Calculations on Hf2TiC3 (space group I4/mmm) with LDA yield a volume of 11.3 Å³ per atom.
With MACE-MPA-0 (machine-learned potential), we obtain for Ag2CuSn (space group P3m1) (at 2 GPa) a volume of 18.4 Å³ per atom.